According to CCSD(T)//ωB97X-D3(BJ), dissociative electron capture by gaseous MnCl(CO)2 to give Mn(CO)2⁻ and atomic chlorine (remark: not checked against measurements; a ground state's spin is unsure) has a thermochemical threshold energy at 0 K of 3.65 eV.

According to B2GP-PLYP-D3(BJ)//ωB97X-D3(BJ), the dissociative (e, 2e) ionization of an isolated GaH3(CO) molecule into free CO and the loosely bound complex GaH3⁺ (remark: not checked against measurements) has a thermochemical threshold energy at 0 K of 10.45 eV.

According to r²SCAN-D4//ωB97X-D3(BJ), the gas-phase ion-pair formation e⁻ + HfCl4(NMe3) → HfCl3(NMe3)⁺ + Cl⁻ + e⁻ (remark: not checked against measurements) has a thermochemical threshold energy at 0 K of 6.86 eV.

According to r²SCAN-D4//ωB97X-D3(BJ), the IrOBr3⁺ + Br + 2e⁻ channel in electron ionization of gaseous IrOBr4 (remark: not checked against measurements) has a thermochemical threshold energy at 0 K of 10.37 eV.

According to B2GP-PLYP-D3(BJ)//ωB97X-D3(BJ), the gas-phase ion-pair formation e⁻ + AlCl3(NMe3) → AlCl3⁻ + NMe3⁺ + e⁻ (remark: not checked against measurements) has a thermochemical threshold energy at 0 K of 8.32 eV.

At the ωB97M-V//ωB97X-D3(BJ) level, the SiHFBr⁺ + H + 2e⁻ channel in electron ionization of gaseous SiH2FBr (remark: not checked against measurements) shows a thermochemical threshold energy at 0 K of 11.77 eV.

According to r²SCAN-D4//ωB97X-D3(BJ), the gas-phase ion-pair formation e⁻ + InF3(NHMe2) → InF2(NHMe2)⁺ + F⁻ + e⁻ (remark: not checked against measurements) has a thermochemical threshold energy at 0 K of 8.77 eV.

According to r²SCAN-D4//ωB97X-D3(BJ), the gas-phase dissociative electron attachment e⁻ + InMe2F → InMe2⁻ + F (remark: not checked against measurements) has a thermochemical threshold energy at 0 K of 4.00 eV.

According to PBE0-D3(BJ)//ωB97X-D3(BJ), the gas-phase dissociative ionization e⁻ + MgEt(NH2) → MgEt⁺ + NH2 + 2 e⁻ (remark: not checked against measurements) has a thermochemical threshold energy at 0 K of 9.85 eV.

According to B2GP-PLYP-D3(BJ)//ωB97X-D3(BJ), the gas-phase ion-pair formation e⁻ + ZnCl(OiPr) → Zn(OiPr)⁺ + Cl⁻ + e⁻ (remark: not checked against measurements) has a thermochemical threshold energy at 0 K of 8.96 eV.

At the ωB97M-V//ωB97X-D3(BJ) level, the polar dissociation of an isolated InCl(OH) molecule to In(OH)⁺ and Cl⁻ by electron impact (remark: not checked against measurements) shows a thermochemical threshold energy at 0 K of 7.52 eV.

At the r²SCAN-D4//ωB97X-D3(BJ) level, the gas-phase dissociative ionization e⁻ + GeH3Cl → GeH2Cl⁺ + H + 2 e⁻ (remark: not checked against measurements) shows a thermochemical threshold energy at 0 K of 11.49 eV.

According to r²SCAN-D4//ωB97X-D3(BJ), the gas-phase dissociative electron attachment e⁻ + CuCp(N2) → Cu(N2)⁻ + Cp (remark: not checked against measurements) has a thermochemical threshold energy at 0 K of 2.55 eV.

According to PBE0-D3(BJ)//ωB97X-D3(BJ), the gas-phase dissociative electron attachment e⁻ + ZnEt(OtBu) → ZnEt⁻ + OtBu (remark: not checked against measurements) has a thermochemical threshold energy at 0 K of 2.89 eV.

At the B2GP-PLYP-D3(BJ)//ωB97X-D3(BJ) level, the gas-phase dissociative ionization e⁻ + AsH2(NEt2) → AsH(NEt2)⁺ + H + 2 e⁻ (remark: not checked against measurements) shows a thermochemical threshold energy at 0 K of 9.19 eV.

According to B2GP-PLYP-D3(BJ)//ωB97X-D3(BJ), the gas-phase dissociative ionization e⁻ + GeCl(NMe2) → GeCl⁺ + NMe2 + 2 e⁻ (remark: not checked against measurements) has a thermochemical threshold energy at 0 K of 10.75 eV.

At the r²SCAN-D4//ωB97X-D3(BJ) level, the gas-phase dissociative ionization e⁻ + PH2Et → PH2⁺ + C2H5 + 2 e⁻ (remark: not checked against measurements) shows a thermochemical threshold energy at 0 K of 12.80 eV.

At the CCSD(T)//ωB97X-D3(BJ) level, the gas-phase dissociative electron attachment e⁻ + InCl2(PH3) → InCl(PH3)⁻ + Cl (remark: not checked against measurements) shows a thermochemical threshold energy at 0 K of 1.66 eV.

At the PBE0-D3(BJ)//ωB97X-D3(BJ) level, the gas-phase dissociative electron attachment e⁻ + In(allyl)Me2 → In(allyl)Me + CH3⁻ (remark: not checked against measurements) shows a thermochemical threshold energy at 0 K of 2.60 eV.

At the B2GP-PLYP-D3(BJ)//ωB97X-D3(BJ) level, the SiBr2I⁺ + Br + 2e⁻ channel in electron ionization of gaseous SiBr3I (remark: not checked against measurements) shows a thermochemical threshold energy at 0 K of 11.07 eV.

According to CCSD(T)//ωB97X-D3(BJ), the gas-phase dissociative electron attachment e⁻ + GeHEt2 → GeEt2⁻ + H (remark: not checked against measurements) has a thermochemical threshold energy at 0 K of 1.68 eV.

At the r²SCAN-D4//ωB97X-D3(BJ) level, dissociative electron capture by gaseous AsO2Br to give AsOBr⁻ and atomic oxygen (remark: not checked against measurements) shows a thermochemical threshold energy at 0 K of 1.12 eV.

At the CCSD(T)//ωB97X-D3(BJ) level, the gas-phase dissociative electron attachment e⁻ + SiMe(NH2)2 → SiMe(NH2) + NH2⁻ (remark: not checked against measurements) shows a thermochemical threshold energy at 0 K of 2.03 eV.

According to B2GP-PLYP-D3(BJ)//ωB97X-D3(BJ), the gas-phase dissociative electron attachment e⁻ + SeH(vinyl) → Se(vinyl) + H⁻ (remark: not checked against measurements) has a thermochemical threshold energy at 0 K of 2.51 eV.